Simulation summary

* pristine AlN(10-10), surface Al atom (bonded to 3 N, and to O of the adsorbate; level with the adsorbate-free surface's top heavy atom; Al-N 1.78 to 1.87 Å, Al-adsorbate O 1.97 Å) beside intact adsorbed CoCp(CO)2, at a coverage of 1.08/nm²: r²SCAN ΔSCF on r²SCAN+rVV10 geometries (remark: its lab check passed, but had no case like this) core-level Al 2p3/2 binding-energy shift (relative to the substrate's own line) 0.57 eV, initial-state part of the Al 2p3/2 shift (relative to the substrate's own line) 0.42 eV, final-state (screening) part of the Al 2p3/2 shift (relative to the substrate's own line) 0.15 eV
* hydroxylated α-Al2O3(0001) termination with 15.3 μ-OH/nm², Al atom (bonded to 3 I, and to 3 O of the surface) of intact adsorbed AlI3, at a coverage of 0.73/nm²: r²SCAN ΔSCF on r²SCAN+rVV10 geometries (remark: its lab check passed, but had no case like this) core-level Al 2p3/2 binding-energy shift (relative to the substrate's own line) 1.30 eV, initial-state part of the Al 2p3/2 shift (relative to the substrate's own line) 1.83 eV, final-state (screening) part of the Al 2p3/2 shift (relative to the substrate's own line) -0.53 eV